Computed values

crystal & space group & theory & bulk modulus [GPa] \\
\hline
Ac$_{2}$O$_{3}$ & Pbcn & r2SCAN & 109 \\
CoPt$_{2}$Zn & P4/mmm & r2SCAN & 201 \\
YPt5Al & P4/mmm & r2SCAN & 183 \\
HfSn$_{3}$F$_{12}$ & P$\bar{1}$ & r2SCAN & 13 \\
KBiO$_{3}$ & Fd$\bar{3}$m & r2SCAN & 92 \\
Lu$_{2}$S$_{3}$ & Fddd & r2SCAN & 57 \\
Cs10Si4Te3 & R3m & r2SCAN & 9 \\
ZnGa$_{2}$GeAs$_{4}$ & P$\bar{4}$2c & r2SCAN+rVV10 & 74 \\
(NH$_{4}$)$_{2}$Cd(NH$_{3}$)$_{2}$(C$_{2}$O$_{4}$)Cl$_{2}$ & P$\bar{1}$ & r2SCAN+rVV10 & 28 \\
Ca$_{4}$IrIn & P$\bar{1}$ & r2SCAN & 31 \\
NaHf$_{2}$TaN$_{4}$ & P6$_{3}$/mmc & r2SCAN & 182 \\
Ba3W2O9 & R-3c & r2SCAN & 76 \\